* amorphous InGaZnO4 (cooled at 270 K/ps), Zn atom (bonded to 4 O; 2.44 Å from the defect) at interstitial H (charge -1; as a hydroxyl; nearest metals Zn at 2.4 Å, Zn at 2.4 Å, In at 2.5 Å, Ga at 2.6 Å and In at 2.6 Å): LAK on r2SCAN geometries (remark: such values missed their lab check; a learned potential made the glass; metals trap two of the electrons, and in HSE06 such forms are almost never as stable as charge +1) ⁶⁷Zn quadrupolar coupling constant C_Q -20.3 MHz